r²SCAN, at 300 K with vibrations predicts that TiBe6Ge2O12 [P-1] has a volume at 300 K with vibrations by r2SCAN of 9.66 Å³ per atom.